First-principles data

Within r2SCAN+rVV10, a single Cu adatom on Cu(111) under 1.5% of biaxial compression (remark: this method missed its lab check on metal adatoms) is found to have an adsorption energy relative to the free atom (negative = bound) of -3.173 eV.

a single Mo_ad on Si(111) with all top-layer Si atoms singly Cl-terminated was studied in PBEsol (remark: the same calculation in r2SCAN+rVV10 missed its lab check on metal adatoms), where its adsorption energy relative to the free atom (negative = bound) equals -4.626 eV.

a single ruthenium adatom on Co(0001) whose surface layer is a quarter Zr was studied in r2SCAN+rVV10 (remark: this method missed its lab check on metal adatoms; the added element's arrangement is assumed), where its adsorption energy relative to the free atom (negative = bound) equals -5.764 eV.

Within RPBE, a Ru monomer on Ti(0001) (remark: the same calculation in r2SCAN+rVV10 missed its lab check on metal adatoms) is found to have an adsorption energy relative to the free atom (negative = bound) of -6.370 eV.

Within r2SCAN+rVV10, an isolated Ru adatom on Ru(0001) with in-surface Mo at a concentration of 1/4 ML (remark: this method missed its lab check on metal adatoms; the added element's arrangement is assumed) is found to have an adsorption energy relative to the free atom (negative = bound) of -5.422 eV.

Within rev-vdW-DF2, a single Rh adatom on clean AlN(10-10) (remark: the same calculation in r2SCAN+rVV10 missed its lab check on metal adatoms) is found to have an adsorption energy relative to the free atom (negative = bound) of -3.675 eV.

Within r2SCAN+rVV10, one nitrogen atom adsorbed on the bare (001) face of β-phase Mo<sub>2</sub>N (remark: not checked against measurements; the slab's magnetism may be an artefact) is found to have an adsorption energy relative to the free atom (negative = bound) of -5.965 eV.

Within PBEsol, a single tungsten adatom on Mo(110) whose surface layer is a quarter Si (remark: the same calculation in r2SCAN+rVV10 missed its lab check on metal adatoms; the added element's arrangement is assumed) is found to have an adsorption energy relative to the free atom (negative = bound) of -6.942 eV.

Within PBEsol, a single molybdenum adatom on W(110) whose surface layer is a quarter Cr (remark: the same calculation in r2SCAN+rVV10 missed its lab check on metal adatoms; the added element's arrangement is assumed) is found to have an adsorption energy relative to the free atom (negative = bound) of -6.654 eV.

an isolated Ni adatom on single-layer WSe<sub>2</sub> was studied in rev-vdW-DF2 (remark: the same calculation in r2SCAN+rVV10 missed its lab check on metal adatoms; the program warned about an electronic state), where its adsorption energy relative to the free atom (negative = bound) equals -2.789 eV.

a single C adatom on clean TiN(100) was studied in rev-vdW-DF2 (remark: not checked against measurements), where its adsorption energy relative to the free atom (negative = bound) equals -5.607 eV.

Within PBEsol, a Ru monomer on Rh(110) (remark: the same calculation in r2SCAN+rVV10 missed its lab check on metal adatoms; functionals disagree on its spin) is found to have an adsorption energy relative to the free atom (negative = bound) of -6.420 eV.

a single Si adatom on θ-TaN(0001), with a full layer of NH in the places of the next N was studied in rev-vdW-DF2 (remark: not checked against measurements; an idealized termination), where its adsorption energy relative to the free atom (negative = bound) equals -4.528 eV.

Within r2SCAN+rVV10, an Au monomer on Ni(111) (remark: this method missed its lab check on metal adatoms) is found to have an adsorption energy relative to the free atom (negative = bound) of -3.591 eV.

Within r2SCAN+rVV10, a single Mo adatom on Mg(0001) (remark: this method missed its lab check on metal adatoms) is found to have an adsorption energy relative to the free atom (negative = bound) of -1.769 eV.

Within r2SCAN+rVV10, an Ir monomer on a pseudomorphic Ru monolayer supported on Ir(111) (remark: this method missed its lab check on metal adatoms; the program warned about an electronic state; the added element's arrangement is assumed) is found to have an adsorption energy relative to the free atom (negative = bound) of -6.510 eV.